Computed values

Formula	Space group	Method	Result
SrPbCdO2Br2	Cm	r²SCAN	electron DOS mass m_de 2.0 m_e; conduction-band effective DOS at 300 K 7e+19 per cm³; energy offset of the second conduction band from the first 0.63 eV; effective mass (holes) 2.1 m_e; m_h* (DOS) 2.5 m_e; N_v at 300 K 1e+20 per cm³
monoclinic RbTiVS4	Cm	r²SCAN	electron DOS mass m_de 1.6 m_e; conduction-band effective DOS at 300 K 5.1e+19 per cm³; ΔE to next CB (same spin) 0.08 eV; effective mass (holes) 1.6 m_e; m_h* (DOS) 4.9 m_e; N_v at 300 K 2.7e+20 per cm³
trigonal NaLiPuCl6	P-31c	r2SCAN+rVV10	electron DOS mass m_de 17 m_e; conduction-band effective DOS at 300 K 1.8e+21 per cm³; ΔE to next CB (same spin) 0.00 eV; energy of the opposite-spin conduction band minimum above the CBM 1.03 eV; effective mass (holes) 4.8 m_e; m_h* (DOS) 2.7 m_e
tetragonal K2MoBr6	I4/m	r2SCAN+U+rVV10	electron DOS mass m_de 5.4 m_e; conduction-band effective DOS at 300 K 3.2e+20 per cm³; ΔE to next CB (same spin) 1.44 eV; effective mass (holes) 2.7 m_e; m_h* (DOS) 3.7 m_e; N_v at 300 K 1.8e+20 per cm³
monoclinic Cs5GaBr6	C2/m	r2SCAN+rVV10	electron DOS mass m_de 2.5 m_e; conduction-band effective DOS at 300 K 9.9e+19 per cm³; energy offset of the second conduction band from the first 0.16 eV; effective mass (holes) 8.5 m_e; m_h* (DOS) 10 m_e; N_v at 300 K 8e+20 per cm³
monoclinic CsCrP2OS6	C2	r2SCAN+rVV10	electron DOS mass m_de 5.8 m_e; conduction-band effective DOS at 300 K 3.5e+20 per cm³; ΔE to next CB (same spin) 1.01 eV; energy of the opposite-spin conduction band minimum above the CBM 1.29 eV; effective mass (holes) 2.2 m_e; m_h* (DOS) 2.1 m_e
orthorhombic RbCuHfSe2S	Cmcm	r²SCAN	electron DOS mass m_de 1.7 m_e; conduction-band effective DOS at 300 K 5.5e+19 per cm³; energy offset of the second conduction band from the first 0.00 eV; effective mass (holes) 0.59 m_e; m_h* (DOS) 1.1 m_e; N_v at 300 K 2.8e+19 per cm³
monoclinic Na2SrZn2S4	C2/m	r²SCAN	electron DOS mass m_de 0.29 m_e; conduction-band effective DOS at 300 K 4e+18 per cm³; energy offset of the second conduction band from the first 0.83 eV; effective mass (holes) 1.1 m_e; m_h* (DOS) 2.6 m_e; N_v at 300 K 1.1e+20 per cm³
rhombohedral Ba3FeRhO6	R-3c	r2SCAN+U	electron DOS mass m_de 14 m_e; conduction-band effective DOS at 300 K 1.3e+21 per cm³; ΔE to next CB (same spin) 0.00 eV; effective mass (holes) 8.0 m_e; m_h* (DOS) 14 m_e; N_v at 300 K 1.3e+21 per cm³
hexagonal Rb6HgS4	P63mc	r2SCAN+rVV10	electron DOS mass m_de 0.37 m_e; conduction-band effective DOS at 300 K 5.6e+18 per cm³; energy offset of the second conduction band from the first 1.05 eV; effective mass (holes) 6.7 m_e; m_h* (DOS) 6.5 m_e; N_v at 300 K 4.1e+20 per cm³
monoclinic Tl3CeY2S6	C2/m	r2SCAN+rVV10	electron DOS mass m_de 3.9 m_e; conduction-band effective DOS at 300 K 2e+20 per cm³; ΔE to next CB (same spin) 0.01 eV; energy of the opposite-spin conduction band minimum above the CBM 0.15 eV; m_h* (DOS) 20 m_e; N_v at 300 K 2.3e+21 per cm³
tetragonal Fr2CaCl4	I4/mmm	r2SCAN+rVV10	electron DOS mass m_de 0.39 m_e; conduction-band effective DOS at 300 K 6.1e+18 per cm³; energy offset of the second conduction band from the first 0.59 eV; effective mass (holes) 6.0 m_e; m_h* (DOS) 12 m_e; N_v at 300 K 1e+21 per cm³
monoclinic CsInP2S7	C2	r2SCAN+rVV10	electron DOS mass m_de 2.7 m_e; conduction-band effective DOS at 300 K 1.1e+20 per cm³; energy offset of the second conduction band from the first 0.51 eV; effective mass (holes) 1.7 m_e; m_h* (DOS) 2.2 m_e; N_v at 300 K 7.9e+19 per cm³
maricite NaMnPO4	Pnma	r2SCAN+U	electron DOS mass m_de 0.49 m_e; conduction-band effective DOS at 300 K 8.7e+18 per cm³; ΔE to next CB (same spin) 0.88 eV; effective mass (holes) 5.2 m_e; m_h* (DOS) 4.4 m_e; N_v at 300 K 2.4e+20 per cm³
SrYb(OH)2Cl2	P3m1	r²SCAN	electron DOS mass m_de 0.45 m_e; conduction-band effective DOS at 300 K 7.6e+18 per cm³; energy offset of the second conduction band from the first 1.00 eV; energy separation between the two highest valence bands 0.00 eV
tetragonal ordered Mg0.5Cd0.5Te	P-4m2	r2SCAN+rVV10	electron DOS mass m_de 0.16 m_e; conduction-band effective DOS at 300 K 1.6e+18 per cm³; energy offset of the second conduction band from the first 0.98 eV; effective mass (holes) 0.77 m_e; m_h* (DOS) 1.8 m_e; N_v at 300 K 6.2e+19 per cm³
Na2LiCrCl6	R3	r2SCAN+U	electron DOS mass m_de 6.2 m_e; conduction-band effective DOS at 300 K 3.8e+20 per cm³; ΔE to next CB (same spin) 0.02 eV; energy of the opposite-spin conduction band minimum above the CBM 1.39 eV; effective mass (holes) 6.6 m_e; m_h* (DOS) 7.0 m_e
triclinic C8H5BrO4	P-1	r2SCAN+rVV10	electron DOS mass m_de 6.8 m_e; conduction-band effective DOS at 300 K 4.4e+20 per cm³; energy offset of the second conduction band from the first 0.06 eV; effective mass (holes) 6.0 m_e; m_h* (DOS) 8.3 m_e; N_v at 300 K 6e+20 per cm³
orthorhombic Mg2NiO3	Immm	r2SCAN+U	electron DOS mass m_de 7.7 m_e; conduction-band effective DOS at 300 K 5.4e+20 per cm³; ΔE to next CB (same spin) 0.03 eV; effective mass (holes) 1.9 m_e; m_h* (DOS) 3.8 m_e; N_v at 300 K 1.9e+20 per cm³
trigonal Hg3RuO2F6	P-3m1	r2SCAN+rVV10	electron DOS mass m_de 24 m_e; conduction-band effective DOS at 300 K 2.9e+21 per cm³; ΔE to next CB (same spin) 0.00 eV; m_h* (DOS) 29 m_e; N_v at 300 K 4e+21 per cm³; spacing between the uppermost valence band and the next one of like spin 0.73 eV
trigonal KSrPmBr6	P-31c	r2SCAN+rVV10	electron DOS mass m_de 6.9 m_e; conduction-band effective DOS at 300 K 4.5e+20 per cm³; energy offset of the second conduction band from the first 0.00 eV; effective mass (holes) 2.9 m_e; m_h* (DOS) 4.3 m_e; N_v at 300 K 2.2e+20 per cm³
orthorhombic CsYZnSe3	Cmcm	r2SCAN+rVV10	electron DOS mass m_de 0.93 m_e; conduction-band effective DOS at 300 K 2.2e+19 per cm³; energy offset of the second conduction band from the first 0.22 eV; effective mass (holes) 0.68 m_e; m_h* (DOS) 1.2 m_e; N_v at 300 K 3.1e+19 per cm³
TlBaNpS4	I4mm	r2SCAN+rVV10	electron DOS mass m_de 7.6 m_e; conduction-band effective DOS at 300 K 5.3e+20 per cm³; ΔE to next CB (same spin) 0.06 eV; effective mass (holes) 4.3 m_e; m_h* (DOS) 4.8 m_e; N_v at 300 K 2.6e+20 per cm³
monoclinic Rb3Pa2UN6	C2/m	r²SCAN	electron DOS mass m_de 1.0 m_e; conduction-band effective DOS at 300 K 2.5e+19 per cm³; ΔE to next CB (same spin) 0.25 eV; energy of the opposite-spin conduction band minimum above the CBM 0.16 eV; effective mass (holes) 35 m_e; m_h* (DOS) 16 m_e